First-principles data

The reaction O-Si(OEt)3* → O-Si(OH)(OEt)2* + CH2=CH2 (alkene elimination; following O-H* + Si(OEt)4 → O-Si(OEt)3* + EtOH; the grafted Si is bonded to one O of the surface) on α-cristobalite SiO2(101) with 4.9 single Si-OH groups per nm² (1.63 nm² cell) was studied in ωB97M-V//r²SCAN+rVV10 with a CCSD(T) cluster correction (remark: not checked against measurements), where its activation barrier equals 2.47 eV and its reverse barrier (from the adsorbed products) equals 1.87 eV.
Within rev-vdW-DF2, the band of the antisymmetric Ge-H stretch of GeH3 bonded to Si (mixed with the antisymmetric Ge-H stretch of GeH3 bonded to Ge; 2 modes per cell) at the reacting site after the step Ge2H6(g) → GeH3* + GeH3* (at neighbouring atoms of two dimers in one row (bare Si and bare Ge)) on (001) face of silicon (2×1 structure, rest of the surface covered with H) (2.4 nm² cell) (remark: the product may have lower forms) is found to have a harmonic wavenumber (intensity-weighted mean) of 2064 cm-1.
Within transition-state theory on r²SCAN+rVV10, the reaction [C2H5O]* + Mo(PhEt)2 → [C2H5O]Mo(PhEt)* + PhEt (Mo(PhEt)2 = bis(ethylbenzene)molybdenum) at a full inhibitor layer of ethanol (bound by EtOH → C2H5O* + ½ H2; 5.9 per nm²) on bare Mo(110) (1.54 nm² cell, gas at 10 Pa) (remark: not checked against measurements; from a constrained structure, not a true saddle; the final products' energy is unknown; with estimated vibrations) is found to have a log10 of the net rate per site in s⁻¹, ignoring competing reactions (150 °C) of -43.4, a log10 of the net rate per site in s⁻¹, ignoring competing reactions (250 °C) of -35.6 and a log10 of the net rate per site in s⁻¹, ignoring competing reactions (350 °C) of -30.2.
An H atom (neighbours Zn at 1.70 Å (which has 4 O), Zn at 1.83 Å (5 O); nearest O at 2.48 and 2.57 Å) at interstitial H (charge 0; as H on metal; nearest metals Zn at 1.7 Å, Zn at 1.8 Å, Ga at 2.9 Å, Zn at 3.4 Å and Zn at 3.5 Å) in amorphous phase of InGaZnO4 (3 K/ps quench) was studied in LAK on r²SCAN geometries (remark: a learned potential made the glass; this form is never the stable one in HSE06), where its isotropic ¹H hyperfine coupling equals 659 MHz, its principal ¹H hyperfine value (smallest in size) equals 657 MHz, its principal ¹H hyperfine value (middle in size) equals 658 MHz and its principal ¹H hyperfine value (largest in size) equals 660 MHz.
Within DD-r²SCAN, the point defect C_i in baddeleyite-type HfO2 (net spin 0 μB at charge 0 and 1 μB at charge -1, in a metastable form at charge -1) (remark: a lower electronic state was found; one charge is never the lowest (negative U); such barriers missed their lab check, and real ones can be far lower) is found to have a classical capture barrier from the configuration-coordinate curves (electron capture at charge 0) of 0.00 eV and a Marcus capture barrier (electron capture at charge 0) of 0.00 eV.
The reaction Si(nPr)(OMe)3 → C6H15O3Si* + H* (by C-H scission, with the H going to the surface's N; Si(nPr)(OMe)3 = trimethoxy(propyl)silane) on pristine TiN(100) (1.16 nm² cell) was studied in optB88-vdW//r²SCAN+rVV10 (remark: not checked against measurements), where its reaction energy (from the separated reactants to the adsorbed products) equals -0.81 eV.
An H atom (of a hydroxyl; nearest O at 0.978 and 2.00 Å; its O has In at 2.18 Å (which has 6 O), Zn at 2.20 Å (6 O), In at 2.25 Å (6 O)) at interstitial H (charge +1; as a hydroxyl; nearest metals In at 2.6 Å, Zn at 2.6 Å, In at 2.6 Å, In at 2.6 Å and In at 2.7 Å) in amorphous mixed oxide of indium, gallium and zinc in the atomic proportions 5:1:3 was studied in r²SCAN (remark: such values missed their lab check, which had only other elements; a learned potential made the glass), where its quadrupole coupling C_Q of ²H equals 0.253 MHz and its field-gradient asymmetry η equals 0.04.
Within r²SCAN, Ge at the (10-11)[1-210] symmetric tilt grain boundary of hcp Ru (substituting on the most compressed Ru site, one solute atom per 0.66 nm²) (remark: this method missed its lab check) is found to have a segregation energy from a substitutional site in bulk Ru (negative if bound) of -0.71 eV.